DFT results

trigonal Cd3Be3SeTe5 (P3m1, No. 156) / LDA / volume per atom 26.3 Å3/atom
trigonal PbSi5C4Ge2 (P3m1, No. 156) / vdW-DF-cx (remark: doubtful: it includes the strain energy of another functional's geometry) / ΔHf 0.46 eV per atom